Computed values

Nb3Ru [Pm-3n] by PBEsol+DMFT => maximum PM-phase persistent d-shell moment 0.072 μ_B, max. instantaneous d moment 1.725 μ_B, mass enhancement factor 1.107